Computed values

transition state 2 for aqueous-phase rupture of the V–O bond by F⁻ in a VO(OH)<sub>2</sub>-OVO(OH)<sub>2</sub> cluster representing V<sub>2</sub>O<sub>5</sub>, 3 further explicit waters, etchant at 1 mol/L, a path on which the metal first binds the new group; at this point: V-O breaks by B3LYP-D4/C-PCM (remark: the vibrations don't confirm a saddle) -> V–O distance to the leaving group 3.336 Å, magnitude of the unstable-mode frequency 18 cm^-1